Computed values

According to revTPSS, Ti2SiGe3 in Pc (remark: doubtful: it includes the strain energy of another functional's geometry) has a total-energy difference E − E(ordered C2) of -3.629 meV atom⁻¹.